First-principles data

NiSe6I2 in P-1
functional: rVV10
shear modulus (VRH average): 11.97 GPa
E_Hill: 30.48 GPa
ω_max(Γ) of the simulation cell: 262.2 1/cm
VRH Poisson's ratio: 0.273

orthorhombic GaBPSb in I212121, no. 24
functional: MACE-MPA-0 (machine-learned potential)
shear modulus (VRH average): 32.03 GPa
E_Hill: 84.29 GPa
VRH Poisson's ratio: 0.316
hardness (Vickers, empirical estimate): 4.837 GPa
longitudinal wave speed c_L in a polycrystal: 4.858 km/s
transverse wave speed c_T in a polycrystalline solid: 2.521 km/s